Computed values

| formula | case | theory | remark | transition level above valence band of amorphous In2O3 (+7/+6) [eV] |
|---|---|---|---|---|
| nitrogen on the oxygen site near the interface of a-HfO$_2$ on a-In$_2$O$_3$ | within non-crystalline In$_2$O$_3$, 5.5 Å from interface no. 1 | TASK | one site in one model; a metastable level in HSE06; the glass itself may hold the carrier; includes a wider rearrangement of the stack; an unsure charge correction; the same calculation in HSE06 missed its lab check | 1.61 |